DFT results

At the r2SCAN+rVV10 level, the reaction Si-H* + NiCp2 → Si-Ni(C5H5)* + CpH (NiCp2 = bis(cyclopentadienyl)nickel) on Si(100)-(2×1) with H-Si-Si-H surface dimers (one H per dimer atom) (1.18 nm² cell) (remark: this method missed its lab check on barriers; a spin crossing wasn't calculated; its electronic state is in doubt) shows an activation barrier (from the adsorbed state) of 0.78 eV and a transition-state energy (relative to the separated reactants) of 0.29 eV.

At the rev-vdW-DF2//r2SCAN+rVV10 level, the reaction WCl5 → WCl4* + Cl* on bare Mo(110) (1.12 nm² cell) (remark: r2SCAN+rVV10 missed its lab check on barriers; a lower path may exist; a structure isn't fully relaxed) shows an activation barrier (from the adsorbed state) of 0.03 eV and a transition-state energy (relative to the separated reactants) of -5.63 eV.

At the RPBE//r2SCAN+rVV10 level, the reaction C6H9* + H2O → BuCCH + OH* at a full inhibitor layer of 1-hexyne (bound by BuCCH → C6H9* + ½ H2; 6.3 per nm²) on clean Ru(0001) (1.57 nm² cell) (remark: r2SCAN+rVV10 missed its lab check on layers' densities and losses; a higher saddle may lie on the way; a lower path may exist) shows an activation barrier (from the adsorbed state) of 2.01 eV and a transition-state energy (relative to the separated reactants) of 2.12 eV.

According to RPBE//r2SCAN+rVV10, the reaction Co(CO)3(NO) → Co(CO)3* + NO* on clean TiN(100) (1.16 nm² cell) (remark: r2SCAN+rVV10 missed its lab check on barriers; its electronic state is in doubt; the adsorbed molecule has a nearly broken bond; the saddle may be that of another motion) has an activation barrier (from the adsorbed state) of 0.92 eV.

According to HSE06-D3(BJ)//r2SCAN+rVV10, the reaction C8H18O3P* + H2 → OctPO3H2 + H* at a full inhibitor layer of octylphosphonic acid (bound by OctPO3H2 + OH* → PC8H18O3* + H2O; 4.1 per nm²) on non-crystalline SiO₂ with 4.1 surface OH groups per square nanometer (1.45 nm² cell) (remark: r2SCAN+rVV10 missed its lab check on layers' densities and losses; one patch of a glass that a learned potential made; the reference surface relaxed to a lower form; the slab has a lower form) has an activation barrier (from the adsorbed state) of 1.57 eV, a transition-state energy (relative to the separated reactants) of 1.51 eV, a reaction energy (from the separated reactants to the adsorbed products) of 0.75 eV, a reaction energy (from the separated reactants to the separated products) of 2.16 eV and a desorption energy of the gaseous product of 1.40 eV.

According to RPBE//r2SCAN+rVV10, the reaction C2H5O* + H2 → EtOH + H* at a full inhibitor layer of ethanol (bound by EtOH → C2H5O* + ½ H2; 5.4 per nm²) on bare Co(0001) (1.47 nm² cell) (remark: r2SCAN+rVV10 missed its lab check on layers' densities and losses; a bond of the adsorbed molecule is much longer than in the gas) has an activation barrier (from the adsorbed state) of 0.42 eV.

At the r2SCAN+rVV10 level, the reaction O-[C4H12NSi]* + Ru(EtCp)2 → O-Ru(EtCp)* + [C4H12NSi]EtCp (Ru(EtCp)2 = bis(ethylcyclopentadienyl)ruthenium) at a full inhibitor layer of bis(dimethylamino)dimethylsilane (bound by SiMe2(NMe2)2 + H* → SiC4H12N* + C2H7N; 2.0 per nm²), less one molecule per cell, on amorphous MoO3 with 4.1 OH per nm² (a model of molybdenum's native oxide) (1.46 nm² cell) (remark: not checked against measurements; from a constrained structure, not a true saddle; its electronic state is in doubt; one patch of a glass that a learned potential made; the adsorbed precursor is ionized, so this holds only at about one per cell) shows an activation barrier (from the adsorbed state) of 3.46 eV.

According to rev-vdW-DF2//r2SCAN+rVV10, the reaction Mo(CO)2(NO)* + H2 → Mo(CO)(NO)(H2)* + CO on amorphous WO3 with 4.1 OH per nm² (a model of tungsten's native oxide), carrying the product of O-H* + Mo(MeCp)(CO)2(NO) → O-Mo(CO)2(NO)* + MeCpH (1.46 nm² cell) (remark: not checked against measurements; an approximate top, which may be no true saddle; includes a rearrangement of the surface; one patch of a glass that a learned potential made; the precursor's own reaction is doubtful) has an activation barrier (from the adsorbed state) of 1.50 eV.